Computed values

- hexagonal GaN, cadmium at the gallium position neighboring sulfur at the nitrogen position (Cd_Ga–S_N), charge +1, spin 1/2, about C1 symmetry, nucleus: Ga with 4 N at 1.94 Å, 1.94 Å from the atom with the most spin: hybrid DFT (HSE06) (remark: the isotropic part lacks core polarization) gallium-69 hyperfine parameter along the principal axis of weakest coupling -93.8 MHz, middle principal value of A(⁶⁹Ga) by magnitude -98.4 MHz, largest-magnitude principal value of the ⁶⁹Ga hyperfine tensor -99.1 MHz
- beta-Ga₂O₃, magnesium at the gallium position neighboring zinc at the gallium position (Mg_Ga–Zn_Ga), charge -1, spin 1/2, on the Ga site with 4 O at a mean 1.84 Å and the Ga site with 6 O at a mean 2.00 Å, about C1 symmetry, nucleus: Ga with 4 O at 1.81 to 1.88 Å, 1.88 Å from the atom with the most spin: hybrid DFT (HSE06) (remark: the isotropic part lacks core polarization) gallium-69 hyperfine parameter along the principal axis of weakest coupling -75.6 MHz, middle principal value of A(⁶⁹Ga) by magnitude -77.7 MHz, largest-magnitude principal value of the ⁶⁹Ga hyperfine tensor -80.6 MHz